## rutile tin dioxide (P42/mnm), defect pair of Ta at the Sn position and a Sn-site vacancy, ground-state configuration in each charge state
HSE06 hybrid DFT results
remark: the supercell may bias an open shell's anisotropy; not checked against measurements
lowest principal value of the force dipole tensor at defect charge q = -2, Fermi level at the top of the valence band (positive when it dilates the crystal): 2.3 eV
intermediate principal double-force moment of the defect (elastic dipole, positive = expansive), charge -2, Fermi level at the top of the valence band: 6.7 eV
largest elastic dipole eigenvalue at charge -2, Fermi energy at the valence-band maximum (positive if the lattice expands): 13.6 eV